DFT results

An O atom (bonded to 1 In, 1 Ga and 2 Zn; 3.83 Å from the defect) at an O vacancy holding two H (charge +2; as one H on metal and a hydroxyl; the missing O was bonded to 1 Ga and 3 Zn; nearest metals Zn at 1.8 Å, Zn at 1.9 Å, Zn at 2.7 Å, Ga at 3.1 Å and In at 3.4 Å) in a-InGaZnO4 was studied in r²SCAN (remark: not checked against measurements; a learned potential made the glass; without the cell's charged background, about 0.2 eV higher per unit of positive charge; with the core hole its sign may differ), where its initial-state O 1s core-level binding energy shift relative to the O average in the defect-free film equals -0.03 eV and its initial-state O 1s core-level binding energy shift relative to the same atom in the defect-free structure equals 0.06 eV.